1. WMn2Si (space group No. 123), As substitutional on Si, 1/8 substitution: r²SCAN+rVV10 (remark: doubtful) substitution energy 1.40 eV
2. Nb2Fe3Co (space group No. 166), Ni substitutional on Fe, 1/12 substitution: vdW-DF2 (remark: doubtful: it includes the strain energy of another functional's geometry) substitution energy -0.26 eV